First-principles data

DFT-r2SCAN predicts that P substituting for Sc at the coincidence interface of Al₃Sc(111) with Ti-terminated TiN(111) (most stable site, one solute atom per 0.87 nm², matched at 1:4 surface cells, rotated by 0°, TiN strained by -3.4% and -3.4%) (remark: an idealized interface, with no sites tried inside the TiN) has a minimum P-Ti distance from the solute of 2.50 Å, a minimum P-Al distance from the solute of 2.88 Å, a Bader partial charge of the P impurity atom of -1.67 e and an atomic volume of the P solute (Voronoi) of 16.0 Å^3.